First-principles data

CaMg₅As₄ in P3̄m1, No. 164 by HSE06 -> cell volume per atom 22.3 Å³/atom
MgSnF₆ in Fm3̄m, No. 225 by optB88-vdW -> cell volume per atom 16.0 Å³/atom